Simulation summary

According to HSE06 hybrid DFT, Pa2N3H [No. 12] has a computed minimum direct band gap of 2.68 eV, a computed energy gap including spin-orbit interaction of 2.38 eV and a computed smallest direct gap including spin–orbit coupling (SOC) of 2.63 eV.

At the HSE06 hybrid DFT level, NaMg2RhH8 [No. 164] shows a computed minimum direct band gap of 3.72 eV and a computed energy gap including spin-orbit interaction of 2.77 eV.

At the HSE06 hybrid DFT level, MnVF6 [No. 2] shows a computed minimum direct band gap of 2.45 eV.

At the HSE06 hybrid DFT level, RbLiHgTe2 [No. 119] shows a computed minimum direct band gap of 1.39 eV, a computed energy gap including spin-orbit interaction of 1.16 eV and a computed smallest direct gap including spin–orbit coupling (SOC) of 1.16 eV.